DFT results

Within MS0, the (001) face of hafnium vanadium germanide (HfVGe) [P4/nmm] (7.2 Å film) is found to have a density of states within about 0.2 eV of the Fermi level of 1.418 states/eV per atom.

A neutral Se interstitial in ZnIn3AsSe4 [P1] (36-atom cell) was studied in RS-DDH+SOC, where its calculated widest gap near the Fermi level equals 1.415 eV and its calculated gap between filled and empty levels equals 1.415 eV.

A (010)-cut slab of calcium vanadium oxide (Ca2VO4) (about 14 Å thick (on the ordered crystal's own axes), with Mg for the outermost Ca) was studied in GGA-PBEsol, where its electron affinity equals 3.49 eV.

cobalt sulfide (Co2S25) [P1] (far pair) was studied in HSE, where its calculated widest gap near the Fermi level equals 0.640 eV, its calculated gap between filled and empty levels equals 0.640 eV, its net spin moment of the cell equals 2 μB and its largest spin moment on one atom equals 1.774 μB.

A neutral Zn antisite on the Te site (ZnTe) (next to 2 Cd and 2 Mg) in ordered Mg0.5Cd0.25Zn0.25Te [Pmm2] (32-atom cell) was studied in HSE, where its mean outward shift of the defect site's first shell of neighbours equals -0.126 Å and its largest shift of a host atom equals 0.886 Å.

Within HSE, the (110) face of cesium zinc bromide (CsZnBr3) [C2/m] (7.7 Å film) is found to have a surface energy of 0.08 J/m².

Within GGA-PBEsol, the Rh-Cu-Al compound Rh2CuAl8 [C2/m] is found to have a density of states within about 0.4 eV of the Fermi level of 0.300 states/eV per atom.

CoAlGe [P4/nmm] was studied in r²SCAN, where its density of states within about 0.4 eV of the Fermi level equals 0.605 states/eV per atom.

A neutral S interstitial in Mo3S3I [R-3] (28-atom cell) was studied in r²SCAN, where its density of states within about 0.4 eV of the Fermi level equals 0.459 states/eV per atom.

As incorporated on the Sn sublattice (AsSn) in Pd-Cu-Sn compound Pd2CuSn [P4/mmm] (1 in 8) was studied in SOGGA, where its density of states within about 0.4 eV of the Fermi level equals 0.509 states/eV per atom.

cesium silver bromide (Cs5AgBr4) [I4/mmm] was studied in GGA-PBEsol (remark: without LO-TO splitting), where its highest zone-center phonon equals 90 cm⁻¹.

The (11-20) face of Rh-Cu compound Rh3Cu [P-6m2] (6.7 Å film) was studied in HSE12 (remark: doubtful: it includes the strain energy of another functional's geometry), where its surface energy equals 2.18 J/m².